SnSiO4 (Cmmm) (-1.5% biaxial strain in the (001) plane) was studied in DFT-PBEsol, where its strain energy equals 6.281 meV/atom and its mean biaxial stress (tension positive) equals -6.670 GPa.
Within DFT-r2SCAN, Si7C (P-4m2) (+1% biaxial strain in (001), no Poisson relaxation) is found to have a strain energy of 2.758 meV/atom and a mean biaxial stress (tension positive) of 2.499 GPa.
wurtsalt ZnZrN2 (P3m1) (+3% biaxial strain in the (0001) plane, other dimensions held) was studied in SCAN, where its strain energy equals 32.37 meV/atom and its mean biaxial stress (tension positive) equals 13.42 GPa.
Ga2AlN2P (Imm2) (+1.5% biaxial strain in the (100) plane, other dimensions held) was studied in DFT-PBEsol, where its strain energy equals 6.459 meV/atom and its mean biaxial stress (tension positive) equals 5.017 GPa.
Within Tersoff (force field), wurtzite gallium nitride (P63mc) ([11-20]–[1-100] shear strain: +2.25%) is found to have a strain energy of 1.682 meV/atom and a σ_shear of 2.140 GPa.
CaMnF6 (R-3) (+0.5% biaxial strain in the (0001) plane) was studied in SevenNet-l3i5 (machine-learned potential), where its strain energy equals -0.001 meV/atom and its mean biaxial stress (tension positive) equals 0.004 GPa.
Within PET-MAD-S 1.6 (machine-learned potential), GaAl3N3P (Cm) ((010) in-plane biaxial strain of -1.5%) is found to have a strain energy of 5.562 meV/atom and a mean biaxial stress (tension positive) of -4.654 GPa.
Within MACE-MPA-0 (machine-learned potential), MgNi2Al (P4/mmm) (+2.25% uniaxial deformation along [110], cell otherwise fixed) is found to have a strain energy of 4.073 meV/atom and a σ (uniaxial, tension positive) of 4.351 GPa.
InBN2 (P-4m2) ((110) in-plane biaxial strain of +0.75%) was studied in DFT-r2SCAN, where its strain energy equals 1.182 meV/atom and its mean biaxial stress (tension positive) equals 2.735 GPa.
Within N12, Pb5SnTe6 (C2/m) (+2.25% biaxial strain in (100), no Poisson relaxation) is found to have a strain energy of 8.660 meV/atom and a mean biaxial stress (tension positive) of 1.828 GPa.
Heusler TiCo2Al (+2% uniaxial deformation along [110], cell otherwise fixed) was studied in EAM (force field), where its strain energy equals 2.862 meV/atom and its σ (uniaxial, tension positive) equals 3.208 GPa.
Ag2P2O7 (C2/m) ([001]–[010] shear strain: +1.12%) was studied in r2SCAN+D4, where its strain energy equals 0.219 meV/atom and its σ_shear equals 0.490 GPa.
Within vdW-DF3-opt2, Na2LaScSeS3 (Pm) ((010) in-plane biaxial strain of +2%) is found to have a strain energy of 5.064 meV/atom and a mean biaxial stress (tension positive) of 1.739 GPa.
Within DFT-r2SCAN, Cd2Zn3S2Se3 (Imm2) (+1.5% biaxial strain in (001), no Poisson relaxation) is found to have a strain energy of 4.324 meV/atom and a mean biaxial stress (tension positive) of 1.893 GPa.
LaGaSe2 (P21) (+3% biaxial strain in the (001) plane, other dimensions held) was studied in DFT-PBEsol, where its strain energy equals 17.97 meV/atom and its mean biaxial stress (tension positive) equals 3.736 GPa.
GaAl2As3 (P3m1) ((11-20) in-plane biaxial strain of +2.4%) was studied in GFN1-xTB (tight binding), where its strain energy equals 9.254 meV/atom and its mean biaxial stress (tension positive) equals 2.683 GPa.